MgZn7S4Se4 (P1, triclinic), Se_i⁰, 32 atoms per supercell, pure elements as reference / N12 (remark: doubtful: it includes the strain energy of another functional's geometry) / E_form 1.82 eV
Cd2STe (R3m, rhombohedral), V_S⁰ (site 3 of 4), 48 atoms per supercell, pure elements as reference / PBEsol / E_form 2.60 eV